* cubic ordered In₀.₂₅Al₀.₇₅As (space group P-43m), point defect Cr_Al, ordered alloy: r2SCAN meta-GGA Bader charge of the Cr atom (defect charge +1) 1.05 e, Bader charge of the Cr atom (defect charge 0) 1.03 e, Bader charge of the Cr atom (defect charge -1) 0.95 e, Bader charge of the Cr atom (defect charge -2) 0.75 e